Simulation summary

Mg₃Y₃Au₂Ga in No. 189, neutral Au-on-Y antisite (AuY), 27-atom supercell
functional: mBEEF
density of states within about 0.4 eV of the Fermi level: 0.594 states/eV per atom

Ge3Si11C2 in P1, N substituting for C (next to 4 Si), 1 in 4
functional: PET-OMAD-S (machine-learned potential)
substitution energy: -1.2 eV

Ba₂Zn₇Al in No. 115, Au at the Zn position (AuZn) (site 4 of 5), 14.3% Au doping
functional: r²SCAN
lattice constant a: 4.495 Å
lattice constant c: 10.99 Å
mean distance from the doped site to its 5 nearest neighbours: 2.688 Å
change in volume per atom: 0.467 %

Y₂Sc₂Cu₄O₄Te₃Se in No. 107
functional: HSE
remark: doubtful: it includes the strain energy of another functional's geometry
energy of mixing from YScCu2O2Se2 and YScCu2O2Te2 in the P4mm structure: 8.596 meV/atom

Ba₃Zr₂TiO₉ in No. 164
functional: LDA
calculated widest gap near the Fermi level: 2.462 eV
calculated gap between filled and empty levels: 2.462 eV

Ta₂NbWC₃ in No. 160, (112̄0) surface, slab thickness = 6.2 Å
functional: GGA-PBEsol
work function: 4.1 eV

FeAl in No. 74, (001) surface, slab thickness = 12.3 Å
functional: r²SCAN
net magnetic moment: 1.2 μB per atom

TlNbOF₄ in No. 5
functional: r²SCAN
remark: doubtful
mean electron effective mass: 2.34 electron masses

LaYIrGa in Amm2, (010) surface, 4.2 Å film
functional: GGA-PBEsol
work function: 2.4 eV

SrMgO₂ in No. 152
functional: HSE
formation energy: -2.7 eV per atom

InBP₂ in No. 156
functional: PET-OMat-S (machine-learned potential)
volume: 18 Å³ per atom

Rb₂CdF₄ in No. 139, (001) surface, slab thickness = 20.7 Å
functional: HSE
calculated smallest direct gap: 6.658 eV